Computed values

Q: What does rev-vdW-DF2 give for the band of the O-H stretch of OH bonded to Hf and Si (one mode per cell) at the reacting site before the step Hf-O-H* + Ti(OMe)4 → Hf-O-Ti(OMe)3* + MeOH (earlier: HfCl4 binds at O-H and loses Cl as HCl, then H2O replaces the grafted group's Cl with OH, releasing HCl (three times)) on α-cristobalite SiO₂(101) slab bearing 4.9 single silanols (≡Si-OH) per square nanometer of surface (in-plane cell area of 1.6 nm²) (remark: not checked against measurements)?
A: The infrared intensity (per cell, field normal to the surface) is 14 km/mol.

Task: estimate the r²SCAN+rVV10 result for the band of the Hf-N stretch of NH bonded to two Hf and Mo (mixed with the antisymmetric Hf-O stretch of OH bonded to two Hf; bend of OH bonded to two Hf and Mo; one mode per cell) at the reacting site after the step N-H* + MoO2Cl2 → N-MoO2Cl* + HCl on aminated monoclinic HfO2(001), with 3.8 bridging NH2 and 3.8 bridging OH per nm² (1.1 nm² cell) (remark: not checked against measurements; the product may have lower forms; less sure, as it couples to atoms that were held).
Answer: infrared intensity (per cell, field normal to the surface) 4.5 km/mol

Q: What does r²SCAN+rVV10 give for the band of the symmetric Si-H stretch of SiH3 bonded to Si (one mode per cell) at the reacting site after the step Si2H6(g) → SiH3* + SiH3* (at neighbouring atoms of two dimers in one row (bare Si and bare Ge)) on Si(001)-(2×1) surface terminated with hydrogen except at the reaction site (in-plane cell area of 2.4 nm²) (remark: not checked against measurements; the product may have lower forms)?
A: The infrared intensity (per cell, field normal to the surface) is 11 km/mol.

Task: estimate the rev-vdW-DF2 result for the band of the Mo-N stretch of N bonded to Mo and Si (mixed with the Si-N stretch of N bonded to Mo and Si; twist of NH2 bonded to two Si; one mode per cell) at the reacting site after the step N-MoF5* + NH3 → N-MoF4(NH2)* + HF (earlier: MoF6 binds at N-H and loses F as HF; one surface proton had also moved) on β-Si₃N₄(0001) with surface densities of 6.0 nm⁻² for NH₂ and 6.0 nm⁻² for NH (in-plane cell area of 1.5 nm²) (remark: not checked against measurements; the product may have lower forms).
Answer: infrared intensity (per cell, field normal to the surface) 180 km/mol

Q: What does DFT (PBEsol) give for the band of the O-H stretch of hydrogen-bonded OH bonded to two Al (one mode per cell) at the reacting site after the step O-H* + HfCl4 → O-HfCl3* + HCl on hydroxylated α-Al2O3(0001), with 15.3 bridging OH per nm² (1.4 nm² cell) (remark: not checked against measurements; the product may have lower forms)?
A: The infrared intensity (per cell, field normal to the surface) is 80 km/mol.

Task: estimate the DFT (PBEsol) result for the band of the antisymmetric deformation of CH3 bonded to Si (6 modes per cell) at the reacting site after the step N-H* + SiMe3(NMe2) → N-SiMe3* + HNMe2 on GaN(10-10), with one NH2 on each top Ga and one H on each top N (1.0 nm² cell) (remark: not checked against measurements; another conformer than in r2SCAN+rVV10; the product may have lower forms; rough, from few k-points).
Answer: infrared intensity (per cell, summed over both in-plane directions) 18 km/mol

Task: estimate the r²SCAN+rVV10 result for the band of the Ir-F stretch of F bonded to Ir and Mo (2 modes per cell) at the reacting site after the step MoF6 → MoF5* + F* on clean Ir(111) (in-plane cell area of 1.0 nm²) (remark: not checked against measurements; the product may have lower forms).
Answer: infrared intensity (per cell, field normal to the surface) 8.5 km/mol

Task: estimate the DFT (PBEsol) result for the band of the scissor of SiH2 bonded to N and O (one mode per cell) at the reacting site before the step O-H* + O-SiH2(NHtBu)* → (O)2SiH2* + tBuNH2 (earlier: SiH2(NHtBu)2 binds at O-H and loses NHtBu as tBuNH2) on InGaZnO₄ (amorphous, surface OH: 6.9 nm⁻²) (in-plane cell area of 1.2 nm²) (remark: not checked against measurements; one small patch, and a learned potential made the glass; rough, from few k-points).
Answer: infrared intensity (per cell, summed over both in-plane directions) 140 km/mol

Q: What does DFT (PBEsol) give for the band of the antisymmetric deformation of CH3 bonded to Si (mixed with the antisymmetric deformation of CH3 bonded to Ru and Si; 2 modes per cell) at the reacting site before the step Cl* + SiMe3* → SiMe3Cl (earlier: SiMe3Cl dissociates at its bond to Cl) on clean Ru(0001) (in-plane cell area of 1.0 nm²) (remark: not checked against measurements)?
A: The infrared intensity (per cell, field normal to the surface) is 0.3 km/mol.

Q: What does DFT (PBEsol) give for the band of the N-H stretch of NH bonded to three Al (one mode per cell) at the reacting site before the step N-H* + N-Hf(NH2)3* → (N)2Hf(NH2)2* + NH3 (earlier: HfCl4 binds at N-H and loses Cl as HCl, then NH3 replaces the grafted group's Cl with NH2, releasing HCl (three times)) on (101̄0) face of AlN whose topmost Al atoms each carry one NH₂ and whose topmost N atoms each carry one H (in-plane cell area of 0.9 nm²) (remark: not checked against measurements; another conformer than in r2SCAN+rVV10)?
A: The infrared intensity (per cell, field normal to the surface) is 2.3 km/mol.

Q: What does DFT (PBEsol) give for the band of the symmetric Mo-O stretch of O bonded to Mo and two Ti (mixed with the Mo-O stretch of O bonded to Mo and Ti; one mode per cell) at the reacting site after the step MoO2Cl2 → MoO2Cl* + Cl* on bare rutile TiO2(110) (1.1 nm² cell) (remark: not checked against measurements; the product may have lower forms; less sure, as it couples to atoms that were held)?
A: The infrared intensity (per cell, field normal to the surface) is 30 km/mol.

Q: What does DFT (PBEsol) give for the band of the antisymmetric C-H stretch of CH3 bonded to N (the lower in wavenumber of 2 such; 8 modes per cell) at the reacting site after the step O-H* + Hf(NMe2)4 → O-Hf(NMe2)3* + HNMe2 on Si₀.₅Ge₀.₅(100) with every dimer's Si capped by OH and its Ge by H, the OH groups on alternate sides of the row (in-plane cell area of 1.2 nm²) (remark: not checked against measurements; one random arrangement of the alloy; the product may have lower forms; rough, from few k-points)?
A: The infrared intensity (per cell, summed over both in-plane directions) is 270 km/mol.

Task: estimate the r²SCAN+rVV10 result for the band of the Hf-Cl stretch of Cl bonded to Hf (mixed with the antisymmetric Zn-O stretch of O bonded to Hf and three Zn; one mode per cell) at the reacting site after the step HfCl4 → HfCl3* + Cl* on bare wurtzite ZnO(10-10) (1.3 nm² cell) (remark: not checked against measurements; the product may have lower forms; less sure, as it couples to atoms that were held).
Answer: infrared intensity (per cell, field normal to the surface) 8.3 km/mol

Q: What does DFT (PBEsol) give for the band of the symmetric Si-C stretch of CH3 bonded to Si (one mode per cell) at the reacting site after the step SiMe3(NMe2) → SiMe3* + NMe2* on O-covered W(110) (2×1, 0.5 ML, threefold hollows) (in-plane cell area of 1.1 nm²) (remark: not checked against measurements; the product may have lower forms)?
A: The infrared intensity (per cell, field normal to the surface) is 0.8 km/mol.

Q: What does r²SCAN+rVV10 give for the band of the rock of CH3 bonded to N (mixed with the antisymmetric N-C stretch of CH3 bonded to N; the 3rd highest in wavenumber of 3 such; one mode per cell) at the reacting site after the step Ge-H* + SiMe3(NMe2) → Ge-NMe2* + SiHMe3 on Ge(100)-(2×1):H with one H bonded to each Ge of every dimer (in-plane cell area of 1.3 nm²) (remark: not checked against measurements; the product may have lower forms)?
A: The infrared intensity (per cell, field normal to the surface) is 0.6 km/mol.

Q: What does rev-vdW-DF2 give for the band of the antisymmetric deformation of CH3 bonded to C (2 modes per cell) at the reacting site after the step EtSH → SEt* + H* (EtSH dissociates at a bond to H) on clean Cu(111) (in-plane cell area of 0.9 nm²) (remark: not checked against measurements; the product may have lower forms)?
A: The infrared intensity (per cell, field normal to the surface) is 6.4 km/mol.

Task: estimate the rev-vdW-DF2 result for the band of the symmetric N-C stretch of CH3 bonded to N (one mode per cell) at the reacting site after the step SiMe3(NMe2) → SiMe3* + NMe2* on adsorbate-free GaAs(110) (in-plane cell area of 1.4 nm²) (remark: not checked against measurements; the product may have lower forms).
Answer: infrared intensity (per cell, field normal to the surface) 17 km/mol